DFT results

- B2NP (space group Cm, monoclinic), (001) plane strained biaxially by -1.5%: GFN1-xTB (tight binding) (remark: doubtful) conduction-band effective mass 1.75 m₀
- GaAl3O6 (space group Cm): r2SCAN meta-GGA conduction-band effective mass 0.39 m₀
- In4SeS3 (space group Pm), +1.2% shear strain between [001] and [010]: MS2 (remark: doubtful: the k-points may have missed a band edge, or a crossing of bands) conduction-band effective mass 0.34 m₀
- Cu4ICl3 (space group P-43m), -2% biaxial strain in the (111) plane: GLLB-SC conduction-band effective mass 0.27 m₀